{"formula": "Y3Ta2N5O2", "sg": "I4/mmm", "case": "at 10 GPa", "xc": "rMS-RPBEl", "effective mass of electrons [m₀]": 0.13}
{"formula": "Ga2AsBi", "sg": "I-42d", "xc": "PBEsol", "bulk modulus B [GPa]": 53}
{"formula": "Bi2CoZr3Hf3", "sg": "#189", "case": "+0.5% equibiaxial strain in (0001)", "xc": "MGGAC", "calculated energy gap [eV]": 0.00}
{"formula": "SnHfS3Se", "sg": "#8", "case": "[010] axis strained uniaxially by -2.4%", "xc": "r2SCAN+D3(BJ)", "V/N [A^3/atom]": 23.4}
{"formula": "CdGe2O5", "sg": "#2", "xc": "r²SCAN", "remark": "doubtful", "hole eff. mass (directional harmonic avg.) [m₀]": 4.129}
{"formula": "Be2CdSe3", "sg": "Cc", "xc": "PBEsol0", "calculated direct band gap [eV]": 3.910}
{"formula": "Na3SbTe4", "sg": "#65", "xc": "PBEsol", "average DOS within approximately ±0.2 eV of the Fermi level [states/eV per atom]": 0.299}
{"formula": "Na3Ca3Sb2Bi", "sg": "P-62m", "xc": "PET-OMat-S (machine-learned potential)", "lowest zone-centre optic mode frequency (negative when imaginary) [cm^-1]": 63.65}
{"formula": "PtTiGe", "sg": "#129", "xc": "WC", "average DOS within approximately ±0.2 eV of the Fermi level [states/eV per atom]": 0.300}
{"formula": "ScOI", "sg": "#59", "xc": "r2SCAN+D3(BJ)", "hole eff. mass (directional harmonic avg.) [m₀]": 0.903, "isotropic shear modulus μ (Hill approximation) [GPa]": 24.09, "Hill Young's modulus E_H [GPa]": 59.42, "Hill-averaged Poisson ratio": 0.233}
{"formula": "Sc5RhAg4", "sg": "P4/mmm", "xc": "r²SCAN", "V/N [A^3/atom]": 19.3}
{"formula": "In6Ag3Ni2Co", "sg": "#6", "xc": "SevenNet-0 (machine-learned potential)", "isotropic shear modulus μ (Hill approximation) [GPa]": 14.91, "Hill Young's modulus E_H [GPa]": 42.14, "Hill-averaged Poisson ratio": 0.414, "longitudinal sound speed in the polycrystalline material [km s⁻¹]": 3.366, "polycrystalline shear wave velocity [km s⁻¹]": 1.292, "θ_D from elastic constants [K]": 165.2}
{"formula": "Hg6S4SeTe", "sg": "#156", "case": "[11-20] axis strained uniaxially by -1%", "xc": "r²SCAN", "a [Å]": 4.308, "c-axis lattice parameter [Å]": 21.21, "theoretical density [g/cm3]": 7.556, "average nearest-neighbor distance [Å]": 2.598, "minimum first-shell coordination distance d_min of Se [Å]": 2.659, "maximum distance from Se to its first-shell neighbors [Å]": 2.688}
{"formula": "Cd7S2Se2Te3", "sg": "#160", "xc": "r2SCAN-L", "effective mass of electrons [m₀]": 0.09}
{"formula": "C8H10", "sg": "#14", "case": "at a pressure of 3 GPa", "xc": "HSE06+D3", "maximum distance from H to its first-shell neighbors [Å]": 1.091, "ΔV/V [%]": -16.23}
{"formula": "Zn4IrMn", "sg": "#12", "case": "+1.5% strain along [100], no Poisson relaxation", "xc": "r²SCAN", "average DOS within approximately ±0.4 eV of the Fermi level [states/eV per atom]": 0.227, "largest local magnetic moment (spin contribution) [μ_B]": 4.025, "strain energy per atom [meV atom⁻¹]": 2.192, "uniaxial stress (tension positive) [GPa]": 3.354}
{"formula": "MoWRuO8", "sg": "#8", "case": "+1.5% equibiaxial strain in (100)", "xc": "PBEsol", "a [Å]": 20.04, "length of lattice vector b [Å]": 3.883, "c-axis lattice parameter [Å]": 3.806, "theoretical density [g/cm3]": 5.706, "average nearest-neighbor distance [Å]": 1.862, "minimum first-shell coordination distance d_min of W [Å]": 1.774}
{"formula": "CuPt4Co3", "sg": "#123", "xc": "PBEsol", "remark": "without LO-TO splitting", "ω_max(Γ) [cm^-1]": 267}
{"formula": "RhFeCrGe", "sg": "#216", "xc": "MACE-MPA-0 (machine-learned potential)", "lowest zone-centre optic mode frequency (negative when imaginary) [cm^-1]": 162.3}
{"formula": "ordered PbCd2Se1.5Te1.5", "sg": "#8", "case": "at a pressure of 4.5 GPa", "xc": "r²SCAN", "hole eff. mass (directional harmonic avg.) [m₀]": 0.595}
{"formula": "CrSiO3", "sg": "#51", "case": "up-up-down spin configuration", "xc": "HSE06", "net spin moment [μB/atom]": 0.27}
{"formula": "Al3Zn2AuY3", "sg": "#189", "xc": "PBEsol", "calculated energy gap [eV]": 0.00}
{"formula": "Sr2Mn3Bi2O2", "sg": "I4/mmm", "case": "spins alternating (100) planes", "xc": "r²SCAN", "net spin moment [μB/atom]": 0.00}
{"formula": "Pb2HgSnS4", "sg": "Pmm2", "xc": "SCAN", "V/N [A^3/atom]": 24.7}